DFT (r2SCAN) gives a Ga atom (bonded to 5 O; 3.53 Å from the defect) at interstitial H (charge +1; as a hydroxyl; nearest metals Ga at 2.4 Å, In at 2.6 Å, Ga at 3.1 Å, Ga at 3.2 Å and In at 3.2 Å) in amorphous indium gallium oxide with an atomic In:Ga ratio of 1:2 (remark: not checked against measurements; a learned potential made the glass; includes a lasting rearrangement of the glass; without the cell's charged background, about 0.2 eV higher per unit of positive charge; with the core hole its sign may differ) an initial-state Ga 1s binding-energy shift (relative to its element's mean in the defect-free film) of -0.03 eV and an initial-state Ga 1s binding-energy shift (relative to the same atom without the defect) of 0.09 eV.
hybrid DFT (HSE06) predicts that the (B(C) + V(C)) complex in 4H-SiC (on two quasi-cubic C lattice sites, total spin moment 0 μB in the +1 charge state and 1 μB in the 0 charge state) (remark: such barriers missed their lab check, and real ones can be far lower) has a Marcus capture barrier (electron capture at charge +1) of 0.13 eV, a classical capture barrier from the configuration-coordinate curves (hole capture at charge 0) of 0.85 eV and a Marcus capture barrier (hole capture at charge 0) of 0.72 eV.